Calculated properties

Q: What does B3LYP-D4/C-PCM give for the reaction of the F⁻ anion with SiH<sub>2</sub>(OH)–Ge(GeH<sub>3</sub>)<sub>3</sub> (model compound for SiGe) that cleaves the Si–Ge linkage in water (3 further explicit waters, etchant at 1 mol/L, associative path) (remark: this method missed its lab check; ωB97M-V's barriers for Ge and SiGe are far above those from measured etch rates)?
A: The Gibbs free energy increase at 25 °C between the two points that define the ωB97M-V barrier is 60.3 kJ/mol.

Task: estimate the B3LYP-D4/C-PCM result for GeF<sub>3</sub>-OSiH<sub>3</sub> + H2O (aqueous Ge–O cleavage, SiGe oxide cluster model) (3 further explicit waters, in pure water, associative path) (remark: this method missed its lab check).
Answer: Gibbs free energy increase at 25 °C between the two points that define the ωB97M-V barrier 46.9 kJ/mol

Q: What does B3LYP-D4/C-PCM give for the breaking of the Ge-Sn bond in a cluster model of GeSn, Ge(OH)<sub>3</sub>-SnH<sub>3</sub>, on reaction with OH⁻ in the aqueous phase (3 further explicit waters, etchant at 1 mol/L, associative path) (remark: this method missed its lab check)?
A: The Gibbs free energy increase at 25 °C between the two points that define the ωB97M-V barrier is 84.7 kJ/mol.

Task: estimate the B3LYP-D4/C-PCM result for Si-O cleavage by aqueous HF/H<sub>3</sub>PO<sub>4</sub> in a Si(OH)<sub>2</sub>F-OSiH<sub>3</sub> cluster representing SiO<sub>2</sub> (3 further explicit waters, etchant at 1 mol/L, its parts already together, associative path) (remark: this method missed its lab check).
Answer: Gibbs free energy increase at 25 °C between the two points that define the ωB97M-V barrier 44.3 kJ/mol

Q: What does B3LYP-D4/C-PCM give for the aqueous SiH<sub>3</sub>-Br + H2O reaction (Si–Br cleavage assisted by HF) (3 further explicit waters, etchant at 1 mol/L, associative path) (remark: this method missed its lab check; rough, as its top isn't a saddle)?
A: The Gibbs free energy increase at 25 °C between the two points that define the ωB97M-V barrier is 34.3 kJ/mol.

Task: estimate the B3LYP-D4/C-PCM result for the aqueous cleavage of the Si-C bond of Si(OH)3-CH2Cl (a cluster model of a low-k film, as made or after a plasma) by acid hydrolysis with H3O⁺ (3 further explicit waters, etchant at 1 mol/L, direct path with no adduct) (remark: this method missed its lab check; probably too high, as the hydronium must stay beside the bond).
Answer: Gibbs free energy increase at 25 °C between the two points that define the ωB97M-V barrier 217.0 kJ/mol

Task: estimate the B3LYP-D4/C-PCM result for the oxidation of the Ge–Si bond in the SiGe cluster model Ge(SiH<sub>3</sub>)<sub>2</sub>(OH)-SiH<sub>3</sub> by HO<sub>2</sub>⁻ in water (3 further explicit waters, etchant at 1 mol/L, multistep oxidation) (remark: this method missed its lab check; ωB97M-V's barriers for Ge and SiGe are far above those from measured etch rates).
Answer: Gibbs free energy increase at 25 °C between the two points that define the ωB97M-V barrier 28.2 kJ/mol

Q: What does B3LYP-D4/C-PCM give for the aqueous cleavage of the Si-Si bond of SiF2-Si on an edge of a ten-atom cage cut from silicon and capped with H, as on a (100) face (a cluster model of silicon) by HF (3 further explicit waters, etchant at 1 mol/L, associative path) (remark: this method missed its lab check; B3LYP-D4 and ωB97M-V disagree, so the saddle may be misplaced)?
A: The Gibbs free energy increase at 25 °C between the two points that define the ωB97M-V barrier is 93.8 kJ/mol.

Q: What does B3LYP-D4/C-PCM give for Si-Si bond cleavage in Si(SiH<sub>3</sub>)F<sub>2</sub>-SiH<sub>3</sub> (a cluster model of silicon) by HF in aqueous solution (2 further explicit waters, etchant at 1 mol/L, associative path) (remark: this method missed its lab check)?
A: The Gibbs free energy increase at 25 °C between the two points that define the ωB97M-V barrier is 115.9 kJ/mol.

Q: What does B3LYP-D4/C-PCM give for the aqueous cleavage of the Si-O bond of Si(OSiH3)2F-OSiH3 (a cluster model of SiO2) by acid hydrolysis with H3O⁺ (3 further explicit waters, etchant at 1 mol/L, associative path) (remark: this method missed its lab check; probably too high, as the hydronium must stay beside the bond)?
A: The Gibbs free energy increase at 25 °C between the two points that define the ωB97M-V barrier is 112.6 kJ/mol.

Q: What does B3LYP-D4/C-PCM give for the aqueous cleavage of the Si-N bond of Si(NH2)2F-NHSiH3 (a cluster model of silicon nitride) by water (3 further explicit waters, in pure water, associative path) (remark: this method missed its lab check; ωB97M-V's Si-N barriers are far below those from measured etch rates)?
A: The Gibbs free energy increase at 25 °C between the two points that define the ωB97M-V barrier is 63.0 kJ/mol.

Task: estimate the B3LYP-D4/C-PCM result for the aqueous cleavage of the Ge-Ge bond of GeH2(GeH3)-GeH3 (a cluster model of germanium) by HO2⁻ (keeping its O-O bond) (3 further explicit waters, etchant at 1 mol/L, direct path with no adduct) (remark: this method missed its lab check; ωB97M-V's barriers for Ge and SiGe are far above those from measured etch rates).
Answer: Gibbs free energy increase at 25 °C between the two points that define the ωB97M-V barrier 106.6 kJ/mol

Task: estimate the B3LYP-D4/C-PCM result for H<sub>3</sub>PO<sub>4</sub>-promoted Si–O hydrolysis in water of Si(OSiH<sub>3</sub>)<sub>2</sub>(CH<sub>3</sub>)-OSiH<sub>3</sub> (a cluster model of low-k organosilicate glass) (3 further explicit waters, etchant at 1 mol/L, associative path) (remark: this method missed its lab check).
Answer: Gibbs free energy increase at 25 °C between the two points that define the ωB97M-V barrier 102.2 kJ/mol

Q: What does B3LYP-D4/C-PCM give for the oxidation of the Ge–Sn bond in the GeSn cluster model GeH<sub>3</sub>-SnH<sub>3</sub> by HO<sub>2</sub>⁻ in water (3 further explicit waters, etchant at 1 mol/L, one-step oxidation) (remark: this method missed its lab check)?
A: The Gibbs free energy increase at 25 °C between the two points that define the ωB97M-V barrier is 98.6 kJ/mol.

Q: What does B3LYP-D4/C-PCM give for the aqueous oxidation of the Si-H bond of Si(SiH3)(PH2)(OH)-H (a cluster model of silicon with phosphorus) by H2O2 (3 further explicit waters, etchant at 1 mol/L, multistep oxidation) (remark: this method missed its lab check)?
A: The Gibbs free energy increase at 25 °C between the two points that define the ωB97M-V barrier is 106.6 kJ/mol.

Task: estimate the B3LYP-D4/C-PCM result for the Al–O bond-breaking reaction between H<sub>2</sub>PO<sub>4</sub>⁻ and Al(OH)<sub>2</sub>(H<sub>2</sub>O)-OSi(OH)<sub>3</sub> (aluminum silicate in the cluster approximation) under aqueous conditions (3 further explicit waters, etchant at 1 mol/L, a path on which the metal first binds the new group) (remark: this method missed its lab check; the metal has fewer neighbors than in many solids, so may react far more easily than its film; the metal may hold too few waters; ωB97M-V's barriers on metals are below measured ones; forms with a further bridge, which can be much lower, were left out).
Answer: Gibbs free energy increase at 25 °C between the two points that define the ωB97M-V barrier 50.2 kJ/mol

Task: estimate the B3LYP-D4/C-PCM result for the aqueous reaction of HF with Si(OH)<sub>3</sub>–N(SiH<sub>3</sub>)<sub>2</sub> (a molecular model of silicon nitride) to cleave the Si–N linkage (3 further explicit waters, etchant at 1 mol/L, associative path) (remark: this method missed its lab check; ωB97M-V's Si-N barriers are far below those from measured etch rates).
Answer: Gibbs free energy increase at 25 °C between the two points that define the ωB97M-V barrier 71.3 kJ/mol

Q: What does B3LYP-D4/C-PCM give for the aqueous oxidation of the Si-Ge bond of Si(OSiH3)(GeH3)2-GeH3 (a cluster model of SiGe under its native oxide) by H2O2 (3 further explicit waters, etchant at 1 mol/L, multistep oxidation) (remark: this method missed its lab check; ωB97M-V's barriers for Ge and SiGe are far above those from measured etch rates)?
A: The Gibbs free energy increase at 25 °C between the two points that define the ωB97M-V barrier is 98.4 kJ/mol.

Q: What does B3LYP-D4/C-PCM give for SiGe cluster model Si(GeH<sub>3</sub>)<sub>3</sub>-H undergoing Si-H oxidation by H<sub>2</sub>O<sub>2</sub> in water (3 further explicit waters, etchant at 1 mol/L, multistep oxidation) (remark: this method missed its lab check)?
A: The Gibbs free energy increase at 25 °C between the two points that define the ωB97M-V barrier is 139.3 kJ/mol.

Q: What does B3LYP-D4/C-PCM give for the reaction of the F⁻ anion with Si(CH<sub>3</sub>)<sub>2</sub>(NH<sub>2</sub>)–NHSiH<sub>3</sub> (model compound for SiCN) that cleaves the Si–N linkage in water (3 further explicit waters, etchant at 1 mol/L, associative path) (remark: this method missed its lab check; ωB97M-V's Si-N barriers are far below those from measured etch rates)?
A: The Gibbs free energy increase at 25 °C between the two points that define the ωB97M-V barrier is 110.4 kJ/mol.

Task: estimate the B3LYP-D4/C-PCM result for the aqueous cleavage of the Si-O bond of Si(CH2Cl)(OH)2-OSiH3 (a cluster model of a low-k film or a silane's monolayer) by HF (3 further explicit waters, etchant at 1 mol/L, associative path) (remark: this method missed its lab check).
Answer: Gibbs free energy increase at 25 °C between the two points that define the ωB97M-V barrier 64.0 kJ/mol

Task: estimate the B3LYP-D4/C-PCM result for the aqueous cleavage of the Si-Si bond of SiH-Si under the dimer of a nine-atom cage cut from Si(100) and capped with H (a cluster model of silicon) by water (3 further explicit waters, in pure water, direct path with no adduct) (remark: this method missed its lab check).
Answer: Gibbs free energy increase at 25 °C between the two points that define the ωB97M-V barrier 143.1 kJ/mol

Task: estimate the B3LYP-D4/C-PCM result for Si-H bond cleavage in SiH(SiH<sub>3</sub>)<sub>2</sub>-H (Si cluster model) by aqueous NH<sub>3</sub> (3 further explicit waters, etchant at 1 mol/L, direct path with no adduct) (remark: this method missed its lab check; rough, as its top isn't a saddle).
Answer: Gibbs free energy increase at 25 °C between the two points that define the ωB97M-V barrier 169.1 kJ/mol

Task: estimate the B3LYP-D4/C-PCM result for the wet-etch step in which H<sub>3</sub>PO<sub>4</sub> in water breaks the Ga-As bond of the GaAs cluster model GaCl<sub>2</sub>(H<sub>2</sub>O)-AsH<sub>2</sub> (3 further explicit waters, etchant at 1 mol/L, a path on which the metal first binds the new group) (remark: this method missed its lab check; the metal has fewer neighbors than in many solids, so may react far more easily than its film; the metal may hold too few waters; ωB97M-V's barriers on metals are below measured ones).
Answer: Gibbs free energy increase at 25 °C between the two points that define the ωB97M-V barrier 47.9 kJ/mol